DFT results

rhombohedral Zr2Ti2Cr3N7 (R3m) was studied in MACE-MPA-0 (machine-learned potential), where its polycrystalline shear modulus in the Voigt-Reuss-Hill approximation equals 108.3 GPa, its Hill Young's modulus E_H equals 278.6 GPa, its stiffness matrix element C11 equals 366.2 GPa, its stiffness matrix element C12 equals 152.3 GPa, its stiffness matrix element C13 equals 141.8 GPa and its stiffness matrix element C33 equals 345.3 GPa. Within HSE06 hybrid DFT, a neutral vacant In site (VIn) in tetragonal Sc4Ru3In (P4/mmm) (32-site supercell, all Δμ = 0 relative to the elemental phases) (remark: doubtful: it includes the strain energy of another functional's geometry) is found to have a formation energy of 1.62 eV. A neutral Pt vacancy (site 2 of 4) in Ta2Pt9Al (P4/mmm) (24-atom cell) was studied in r2SCAN meta-GGA, where its mean outward NN displacement Δr around the defect equals -0.043 angstrom and its maximum host-atom displacement Δr_max equals 0.077 angstrom. A neutral vacant Cu site (VCu) (site 2 of 4) in trigonal Au3Cu4InSn8 (P3m1) (48 atoms/cell) was studied in HSE06 hybrid DFT, where its electronic density of states near the Fermi level (within about 0.4 eV) equals 0.362 states/eV per atom. Within DFT (PBEsol), monoclinic Fr2Zn2Te3 (C2/m) is found to have a volume of 37.4 Å3/atom. Within HSE06 hybrid DFT, a substitutional Re impurity at the Mg site (ReMg) in AlB2-type magnesium diboride (on 1 of 24 sublattice sites) is found to have an electronic density of states near the Fermi level (within about 0.4 eV) of 0.169 states/eV per atom. Within PET-MAD-S 1.6 (machine-learned potential), rhombohedral Sr2SbBr (R-3m) is found to have a formation energy from the elements of -1.77 eV atom⁻¹. orthorhombic Sn3Ge5 (Pmm2) was studied in rVV10, where its electronic density of states near the Fermi level (within about 0.4 eV) equals 0.103 states/eV per atom. Within DFT (PBEsol), monoclinic Cd2Ge2PBiAs2 (C2) is found to have a Cd2Ge2PAs3–Cd2Ge2PBi3 mixing energy (C2 endmembers as reference) of 12.94 meV per atom. trigonal Sm2CN2O2 (P-3m1) was studied in HSE06 hybrid DFT, where its maximum local spin moment equals 4.878 Bohr magnetons. Within HSE06 hybrid DFT, the (11-20) surface of trigonal AlSiCN (P3m1) (10.8 Å thick film) is found to have a surface energy γ of 2.64 J m⁻². cubic Hf6In2S (Fm-3m) was studied in PET-OMAD-S+D3(BJ) (machine-learned potential), where its formation energy from the elements equals -0.47 eV atom⁻¹.